| Crystal | Space group | Method | Result |
|---|---|---|---|
| Co2Ni5Pd4 | C2/m | r²SCAN | saturation magnetisation μ_0M_s 0.79 T; P(EF) -70 % |
| Pd2InO4 | I41/a | r²SCAN | dip position in the reflection spectrum 660 nm; reflectance at the local minimum of the reflection spectrum 20 % |